{"compound": "SbS24I3", "space_group": "R3m", "method": "r2SCAN+rVV10", "antimony 5s occupation number per atom": 1.9, "centroid of the occupied Sb 5s PDOS (E_VBM = 0) [eV]": -8.37, "antimony 5p occupation number per atom": 2.5, "sulfur 3p occupation number per atom": 4.1, "iodine 5p occupation number per atom": 5.2, "centroid of the occupied I 5p PDOS (E_VBM = 0) [eV]": -1.60}
{"compound": "cerium neptunium bromide (CeNpBr6)", "space_group": "No. 12", "method": "HSE", "calculated electronic band gap [eV]": 3.4}